Calculated properties

We ran DFT-r2SCAN on Mn dissolved in Nb4N3 (I4/mmm, no. 139) (Δμ_i ≤ 0 and vacancy E_f ≥ 0 as the only bounds on the rich limits, no limits from other compounds) (remark: not checked against measurements; this route is in doubt) and found that its equilibrium activation energy of diffusion as an interstitial, from its most stable site (Nb-rich) is 5.59 eV and its equilibrium activation energy of diffusion as an interstitial, from its most stable site (N-rich) is 7.22 eV.

We ran PBEsol on HSE06 geometries on an O vacancy next to Ca incorporated on the Ga sublattice in monoclinic gallia (charge +2, spin 1/2, on the Ga site with 4 O at a mean 1.84 Å and the O site with 3 Ga at a mean 1.91 Å, about C1 symmetry, nucleus: O with 3 Ga at 1.86 to 1.90 Å, 2.89 Å from the atom with the most spin) and found that its isotropic ¹⁷O hyperfine coupling a is -1.30 MHz, its axial ¹⁷O hyperfine coupling b (A∥ = a + 2b) is -7.09 MHz, its quadrupole coupling eQVzz/h of ¹⁷O is 5.68 MHz and its net spin on the atom (in its Voronoi cell) is 0.042 electrons.